Simulation summary

According to r2SCAN meta-GGA, Cd1 Cs2 Pt3 Tl4 in P63/mmc has a crystal density of 9.75 g cm⁻³, an energy relative to competing phases of -32 meV atom⁻¹, an E_coh per atom of 3.07 eV atom⁻¹ and a density of states at the Fermi level of 0.28 per eV per atom.